{"formula": "a-InGaZnO4 at a low density of 5.53 g/cm³", "case": "Ga atom (bonded to 4 O; 3.05 Å from the defect) at an O vacancy (charge +2; the missing O was bonded to 2 In and 1 Ga; nearest metals In at 2.4 Å, In at 2.5 Å, Ga at 2.9 Å, Ga at 3.0 Å and Zn at 3.1 Å)", "xc": "LAK on r2SCAN geometries", "remark": "such values missed their lab check; a learned potential made the glass", "nuclear quadrupole coupling constant C_Q of ⁷¹Ga [MHz]": -15.4}